Calculated properties

Q: What does RPBE//rev-vdW-DF2 give for Ta((CH3)3CN)(N(CH3)2)N adsorbed on N-terminated ε-TaN(10-11) (remark: the same calculation in rev-vdW-DF2 missed its lab check)?
A: The formation energy (against Ta(s), CH4(g), NH3(g) and H2(g)) is 3.57 eV.

Q: What does r2SCAN+rVV10 give for a full inhibitor layer of CF3COOH (bound by CF3COOH + OH* → C2O2F3* + H2O) on amorphous HfO2 surface with an OH density of 6.7 nm⁻² (1.19 nm² cell, 4.2 molecules per nm²) (remark: one patch of a glass that a learned potential made)?
A: The highest occupied level of the slab (relative to vacuum) is -6.88 eV and the lowest unoccupied level of the slab (relative to vacuum) is -3.41 eV.

Q: What does ωB97X-D3(BJ) give for gaseous IrCp(CO)(CNMe)⁻ (doublet, anion of: carbonyl(cyclopentadienyl)(methyl isocyanide)iridium) (remark: the ion is at best metastable)?
A: The zero-point energy is 3.766 eV.

Task: estimate the DFT-r2SCAN result for the Σ99 (557)[1-10] symmetric tilt grain boundary in rock-salt MgO.
Answer: shortest Mg-Mg distance 2.55 Å, shortest Mg-O distance 1.95 Å and shortest O-O distance 2.60 Å

Q: What does harmonic transition-state theory on r2SCAN+rVV10//rev-vdW-DF2 give for dissociation of cyclo[C(CH2CH3)(SiH3)CHCHCHCH]* into cyclo[C(CH2CH3)(SiH2)CHCHCHCH]* and H* on the Ni-terminated (100) slab of δ-Ni2Si (b < a < c) (remark: the same calculation in rev-vdW-DF2 missed its lab check on barriers; it probably has a faster way to split)?
A: The log10 of the forward rate constant in s⁻¹ (200 °C) is 13.0, the log10 of the forward rate constant in s⁻¹ (300 °C) is 13.1, the log10 of the forward rate constant in s⁻¹ (400 °C) is 13.1, the log10 of the backward rate constant in s⁻¹ (300 °C, per site at unit coverages) is 10.7 and the log10 of the reaction probability per collision from the gas (300 °C) is 0.0.

Q: What does r2SCAN-D4//ωB97X-D3(BJ) give for the gas-phase dissociative ionization e⁻ + VO(OMe)3 → V(OMe)3 + O⁺ + 2 e⁻ (remark: not checked against measurements)?
A: The thermochemical threshold energy at 0 K is 20.50 eV.

Q: What does rev-vdW-DF2 give for CN overlayer on CoSi(100) with both Co and Si exposed (1.17 nm² cell) (remark: at best metastable in rev-vdW-DF2; a forced packing, past saturation)?
A: The work function (13.7 per nm²) is 9.08 eV and the mean Bader charge per adsorbate (13.7 per nm²) is -0.62 e.

Task: estimate the DFT-PBEsol result for HfO2 (polar orthorhombic, Pca2_1) co-doped with Al on 6.25% and Si on 3.12% of cation sites, with charge-compensating vacancies on 1.56% of the O sublattice (stress-free, one quasi-random Hf29Al2SiO63 cell, single domain, axis 1 the long one and 3 along the polarization as counted from fluorite) (remark: not checked against measurements).
Answer: piezoelectric constant e33 -1.43 C/m², piezoelectric constant e31 -1.67 C/m², piezoelectric constant e32 -1.55 C/m², piezoelectric constant e15 -0.48 C/m² and piezoelectric constant e24 0.92 C/m²

Q: What does optB88-vdW//r2SCAN+rVV10 give for the reaction Ru(PhEt)(Et-chd) → Ru(PhEt)* + Et-chd* (Ru(PhEt)(Et-chd) = (1-ethyl-1,4-cyclohexadiene)(ethylbenzene)ruthenium) at a full inhibitor layer of butanal (bound by butanal → C4H7O* + ½ H2; 5.6 per nm²) on clean TiN(100) (1.78 nm² cell) (remark: not checked against measurements; from a constrained structure, not a true saddle; its electronic state is in doubt)?
A: The transition-state energy (relative to the separated reactants) is 4.77 eV, the activation barrier (from the adsorbed state) is 5.62 eV and the shift of the transition-state energy by the inhibitor (inhibited less uninhibited surface, each at its best site) is 4.79 eV.

Task: estimate the rev-vdW-DF2 result for a substitutional Pt atom in the top layer of Cu(111) (remark: this method missed its lab check on pure metals).
Answer: substitution energy (Pt taken from solid Pt, Cu returned to solid Cu) -0.59 eV and segregation energy (from the like site 4.1 Å deep, negative if this site is favored) -0.01 eV

Task: estimate the r2SCAN+rVV10 result for adsorbed O3 on amorphous InGaZnO4 at an OH coverage of 6.9 groups per nm² (coverage 0.86 per nm², intact) (remark: one small patch, and a learned potential made the glass; the surface is metastable, as it has a lower form; a bond of the surface opens).
Answer: net Bader charge on the adsorbate -0.71 e and vacuum level shift on adsorption 0.54 eV

Q: What does RPBE//rev-vdW-DF2 give for the reaction Ru(CH2CHCHCH2)(PhEt)* + O* → Ru(cyclo[C(CHCH3)CHCHCHCHCH])(CH2CHCHCH2)* + OH* on Ru(0001) (PhEt: ethylbenzene) (remark: the barrier may be too low, as DFT didn't follow the whole path)?
A: The activation barrier from the separately adsorbed reactants is 1.41 eV.

Q: What does PBEsol (partly with r2SCAN force constants) + T-matrix and Boltzmann transport give for Si-site Ni in 4H-carborundum (4H polytype, hexagonal (h) Si site, charge -1, 3 unpaired electrons, no free-carrier scattering, 1e20 defects/cm³, 300 K, relaxation-time approximation) (remark: the same calculation in r2SCAN missed its lab check on dopants that give free carriers; the defect's scattering is probably a little low; leaves out scattering by the defect's spin or reorientation; from a small supercell, whose images affect the defect strongly)?
A: The phonon frequency (below which 50% of the heat is carried) is 2.8 THz and the phonon mean free path (below which 50% of the heat is carried) is 1300 nm.

Task: estimate the DFT-r2SCAN result for Na diffusing by the vacancy mechanism in cobalt disilicide (CoSi2) (No. 225) (on Si's site, paired with a vacancy of Si) (remark: this method missed its lab check).
Answer: activation energy of diffusion at a fixed vacancy concentration 0.73 eV

Q: What does HSE06 (partly with r2SCAN force constants) + T-matrix give for an interstitial O atom in c-boron monoarsenide (neutral) (remark: not checked against measurements; from a small supercell, whose images affect the defect strongly; rough, as an atom is too loosely held to be harmonic)?
A: The resonant phonon-scattering frequency is 1.5 THz.

Q: What does r2SCAN+rVV10 give for Hf0.5Zr0.5O2 (Pca2₁) doped with C at 12.5% of the cation sublattice (stress-free, one quasi-random Hf14Zr14C4O64 cell, single domain, axis 1 the long one and 3 along the polarization as counted from fluorite) (remark: not checked against measurements; functionals disagree widely)?
A: The piezoelectric constant e33 is -0.51 C/m².